Calculated properties

crystal; case; method; remark; log10 of the forward rate constant in s⁻¹ (200 °C); log10 of the forward rate constant in s⁻¹ (300 °C); log10 of the forward rate constant in s⁻¹ (400 °C); log10 of the backward rate constant in s⁻¹ (300 °C, per site at unit coverages)
scission of surface-bound CH₂C(C)CH into surface-bound CH₂CC and CH on Ru(0001) predosed with O to 3.9 atoms/nm²; cell cross-section 1.02 nm^2; harmonic transition-state theory on optB88-vdW//rev-vdW-DF2; the same calculation in rev-vdW-DF2 missed its lab check on clean surfaces' barriers; 5.5; 7.0; 8.0; 3.5